tetragonal K4Rb2Au4BrCl (#119) | PBEsol+D3 | E_mix (ref. Rb6Au4BrCl and K6Au4BrCl, both I4/mmm): 1.181 meV per atom